DFT results

At the PBEsol level, Na4Au2PSb (Amm2) shows a volume of 23.2 Å³/atom.

At the r²SCAN level, BeZnS2 (P-4m2) shows a volume of 16.9 Å³/atom.

According to rVV10, monoclinic VHf₂S₂Se₄ (C2, no. 5) has a volume of 23.3 Å³/atom.

At the TM level, orthorhombic TiTaCo₂Si₂ (Amm2, no. 38) shows a volume of 12.9 Å³/atom.

At the PET-OMAD-S (machine-learned potential) level, chalcopyrite zinc silicon diarsenide shows a volume of 21.4 Å³/atom.

At the r²SCAN level, LaTlSe2 (R-3m) shows a volume of 32.4 Å³/atom.

At the HSE06 level, monoclinic ordered Cd₀.₆Zn₀.₄Se₀.₂S₀.₆Te₀.₂ (Cm, no. 8) shows a volume of 25.4 Å³/atom.

According to HSEsol, cubic FeGaPb (F4̄3m, no. 216) (remark: not the ground state) has a volume of 20.1 Å³/atom.

At the PBEsol level, tetragonal NbVAl₆ (P4/mmm, no. 123) shows a volume of 15.0 Å³/atom.

According to HSE06, hexagonal TaNiCu (P6̄m2, no. 187) has a volume of 13.2 Å³/atom.

At the PBEsol level, trigonal CdSn₂Se₂Te (P3m1, no. 156) shows a volume of 26.5 Å³/atom.

According to HSE06, orthorhombic Mg₄Sc₄ZnCu (Cmmm, no. 65) has a volume of 21.2 Å³/atom.

According to r²SCAN, orthorhombic Au₂GeS₃ (Cmc2₁, no. 36) has a volume of 24.8 Å³/atom.

At the HSE06 level, orthorhombic ordered Ta₀.₅Nb₀.₅Co₂B₂ (Cmmm, no. 65) shows a volume of 9.4 Å³/atom.

At the PET-OMat-S (machine-learned potential) level, monoclinic Sr₂Zn₂In₂GaPb₃ (C2, no. 5) shows a volume of 28.6 Å³/atom.

According to LDA, cubic HfRhP (F4̄3m, no. 216) has a volume of 16.8 Å³/atom.